Calculated properties

| compound | space group | case | functional | remark | quadrupole coupling eQVzz/h of ²⁷Al [MHz] | net spin on the atom (in its Voronoi cell) [electrons] |
|---|---|---|---|---|---|---|
| wurtzite AlN | P63mc | Ge on Al's site next to a vacancy of N, charge -1, spin 1/2, about Cs symmetry, nucleus: Al with 3 N at 1.94 to 1.98 Å, with the most spin | DD-PBE0 on HSE06 geometries | this charge is never the stable one | 5.40 | 0.182 |